Compound  System  Functional  Remark  Result
W(110) + 0.5 ML O (2×1, 3-fold hollow) + 14.2 F(ads) per nm²  reaction 1/2 F2(g) → F(surface), 1.13 nm² surface cell  RPBE//r2SCAN+rVV10  r2SCAN+rVV10 missed its lab check; a rebuilt layer, which a real surface needn't reach  mean differential reaction energy over the range from zero to this coverage -3.15 eV; mean energy change of the reaction on going from 10.6 nm⁻² to this coverage -3.09 eV
clean GaAs(110) surface after uptake of 11.8 H atoms/nm²  reaction 1/2 H2(g) → H(surface), 1.35 nm² surface cell  rev-vdW-DF2//r2SCAN+rVV10  r2SCAN+rVV10 missed its lab check on metals; a rebuilt layer, which a real surface needn't reach  mean differential reaction energy over the range from zero to this coverage 0.04 eV; mean energy change of the reaction on going from 8.9 nm⁻² to this coverage 0.40 eV
α-Al2O3(1-102) (initially bare) after replacement of 4.1 O/nm² with 2 Cl per O  reaction O(surface) + Cl2(g) → 2 Cl(surface) + 1/2 O2(g), 1.22 nm² surface cell  HSE06//r2SCAN+rVV10  not checked against measurements; a rebuilt layer, which a real surface needn't reach  mean differential reaction energy over the range from zero to this coverage -0.31 eV
Ge(111), with one H on each top Ge atom, after adsorbing 3.2 H per nm²  reaction 1/2 H2(g) → H(surface), 1.25 nm² cell  HSE06//r2SCAN+rVV10  r2SCAN+rVV10 missed its lab check on metals; a rebuilt layer, which a real surface needn't reach  mean differential reaction energy over the range from zero to this coverage 0.26 eV; mean energy change of the reaction on going from 1.6 nm⁻² to this coverage 0.12 eV
clean HfN(100) surface after uptake of 29.4 F atoms/nm²  reaction 1/2 F2(g) → F(surface), 0.81 nm² surface cell  RPBE//r2SCAN+rVV10  not checked against measurements; a rebuilt layer, which a real surface needn't reach; the slab may be too thin  mean differential reaction energy over the range from zero to this coverage -3.82 eV; mean energy change of the reaction on going from 19.6 nm⁻² to this coverage -2.64 eV
Si(100)-(2×1):Br (one Br on each dimer atom) with 1.7 Br per nm² replaced by F  reaction Br(surface) + HF(g) → F(surface) + HBr(g), 1.18 nm² surface cell  rev-vdW-DF2//r2SCAN+rVV10  r2SCAN+rVV10 missed its lab check on metals  mean differential reaction energy over the range from zero to this coverage -0.14 eV; mean energy change of the reaction on going from 0.8 nm⁻² to this coverage -0.14 eV
initially bare 4H-SiC(11-20) slab + 1.9 H nm⁻²  reaction H(g) → H(surface), 1.07 nm² surface cell  HSE06//r2SCAN+rVV10  r2SCAN+rVV10 missed its lab check on metals  mean differential reaction energy over the range from zero to this coverage -3.53 eV
clean ZrN(100) surface after uptake of 2.4 I atoms/nm²  reaction 1/2 I2(g) → I(surface), 0.84 nm² surface cell  rev-vdW-DF2//r2SCAN+rVV10  not checked against measurements  mean differential reaction energy over the range from zero to this coverage -2.35 eV; mean energy change of the reaction on going from 1.2 nm⁻² to this coverage -2.26 eV
HF/β-Si3N4(0001) (reconstructed, initially bare, HF coverage 0.7 nm⁻²)  reaction HF(g) → HF(surface, split or whole), 1.50 nm² surface cell  rev-vdW-DF2//r2SCAN+rVV10  not checked against measurements; its edge-sharing tetrahedra may be unusually reactive  mean differential reaction energy over the range from zero to this coverage -3.98 eV
clean In0.5Ga0.5As(110) surface after uptake of 16.5 Cl atoms/nm²  reaction 1/2 Cl2(g) → Cl(surface), 1.46 nm² surface cell  rev-vdW-DF2//r2SCAN+rVV10  r2SCAN+rVV10 missed its lab check on metals; a rebuilt layer, which a real surface needn't reach; the alloy is an ordered stand-in  mean differential reaction energy over the range from zero to this coverage -1.44 eV; mean energy change of the reaction on going from 12.3 nm⁻² to this coverage -1.17 eV
rutile SnO2(110), initially clean, with 14.0 adsorbed H per nm²  reaction H(g) → H(surface), 1.29 nm² surface cell  HSE06//r2SCAN+rVV10  not checked against measurements; a rebuilt layer, which a real surface needn't reach; electrons probably enter the slab's conduction band, so it's sensitive to the cell and method; sensitive to the slab's thickness  mean differential reaction energy over the range from zero to this coverage -2.77 eV
initially bare Ir(100), after adsorbing 0.9 Br per nm²  reaction Br(g) → Br(surface), 1.18 nm² cell  rev-vdW-DF2//r2SCAN+rVV10  r2SCAN+rVV10 missed its lab check  mean differential reaction energy over the range from zero to this coverage -3.27 eV
clean InP(110) surface after uptake of 4.1 Br atoms/nm²  reaction HBr(g) → Br(surface) + 1/2 H2(g), 1.47 nm² surface cell  r2SCAN+rVV10  this method missed its lab check on metals; a rebuilt layer, which a real surface needn't reach  mean differential reaction energy over the range from zero to this coverage -1.29 eV
initially bare NiSi(010), in the setting Pnma, whose b is the shortest axis, after adsorbing 28.3 O per nm²  reaction H2O(g) → O(surface) + H2(g), 1.13 nm² cell  rev-vdW-DF2//r2SCAN+rVV10  not checked against measurements; a rebuilt layer, which a real surface needn't reach; r2SCAN+rVV10's magnetism here may be an artefact; the starting surface has a lower form  mean differential reaction energy over the range from zero to this coverage -1.37 eV
GaN(10-10) whose top Ga and N atoms carry one NH2 and one H respectively, after Cl has displaced 1.0 NH2 per nm²  reaction NH2(surface) + HCl(g) → Cl(surface) + NH3(g), 0.99 nm² surface cell  HSE06//r2SCAN+rVV10  not checked against measurements  mean differential reaction energy over the range from zero to this coverage -1.15 eV
fluorinated anatase TiO2(001) slab with 4.7 terminal F nm⁻², in which 2.3 O nm⁻² have been exchanged, each for 2 F  reaction O(surface) + F2(g) → 2 F(surface) + 1/2 O2(g), 1.28 nm² surface cell  RPBE//r2SCAN+rVV10  not checked against measurements; a rebuilt layer, which a real surface needn't reach  mean differential reaction energy over the range from zero to this coverage -3.79 eV